Calculated properties

PBE+D3(BJ) gives thallium substituting for strontium (TlSr) in SrSnNCl [R3m] (x_Tl = 14.3%) a net spin magnetization integrated over the cell of 0.999 μ_B and a highest spin moment of any atom of 0.104 μ_B.
DFT-PBE gives a neutral Mg vacancy (site 1 of 2) in Mg4MnO5 [R-3m] (40-atom cell) a net spin magnetization integrated over the cell of 18 μ_B.
r2SCAN+D3(BJ) gives a neutral vacant molybdenum site (VMo) (site 4 of 4) in ordered MoS₀.₂₅Se₁.₇₅ [P3m1] (cell size N_atoms = 36) (remark: doubtful: the moment doesn't fit the electron count, so bands are partly filled on this k-mesh) a net spin magnetization integrated over the cell of 0.750 μ_B and a highest spin moment of any atom of 0.131 μ_B.
WC gives a neutral vacant aluminum site (VAl) in ordered Ga₀.₇₅Al₀.₂₅N [P4̄3m] (cell size N_atoms = 32) a net spin magnetization integrated over the cell of 3 μ_B and a highest spin moment of any atom of 0.612 μ_B.
PBEsol+D3 predicts that Ge substituting for P in Al2NP [R3m] (7.69% Ge) (remark: doubtful) has a net spin magnetization integrated over the cell of 0.436 μ_B and a highest spin moment of any atom of 0.099 μ_B.
optB86b-vdW predicts that indium substituting for tin (InSn) (site 2 of 2) in ordered ZrSnS₃.₅Se₀.₅ [P3m1] (1 out of 6) (remark: doubtful: the moment doesn't fit the electron count, so bands are partly filled on this k-mesh) has a net spin magnetization integrated over the cell of 0.779 μ_B and a highest spin moment of any atom of 0.082 μ_B.
DFT-PBEsol gives iron substituting for hafnium (FeHf) in Ba₃ZrHf₂O₉ [P4/mmm] (1 out of 4) (remark: doubtful: the moment doesn't fit the electron count, so bands are partly filled on this k-mesh) a net spin magnetization integrated over the cell of 3.838 μ_B and a highest spin moment of any atom of 2.856 μ_B.
DFT-PBEsol predicts that a neutral vacant hafnium site (VHf) in ordered Hf₀.₅Zr₀.₅O₂ [P4̄m2] (cell size N_atoms = 24) has a net spin magnetization integrated over the cell of 4 μ_B.
DFT (LDA) gives a neutral Rb vacancy in Rb2PbCl6 [Fm-3m] (36-atom cell) (remark: doubtful) a net spin magnetization integrated over the cell of 0.000 μ_B and a highest spin moment of any atom of 0.000 μ_B.
WC predicts that iron substituting for gallium (FeGa) (next to 3 As and 1 P) in Ga₆P₃As₂Sb [P3m1] (x_Fe = 16.7%) (remark: doubtful: the moment doesn't fit the electron count, so bands are partly filled on this k-mesh) has a net spin magnetization integrated over the cell of 3.173 μ_B and a highest spin moment of any atom of 2.678 μ_B.
DFT-PBEsol predicts that a neutral nitrogen self-interstitial (Nᵢ) in AlN [F4̄3m] (cell size N_atoms = 32) has a net spin magnetization integrated over the cell of 1 μ_B and a highest spin moment of any atom of 0.425 μ_B.
r2SCAN+D3(BJ) gives neutral selenium on the gallium site (SeGa) (site 2 of 2) in gamma-GaSe [R3m] (28-atom supercell at -1% (0001) epitaxial strain) (remark: doubtful: the moment doesn't fit the electron count, so bands are partly filled on this k-mesh) a net spin magnetization integrated over the cell of 1.366 μ_B and a highest spin moment of any atom of 0.235 μ_B.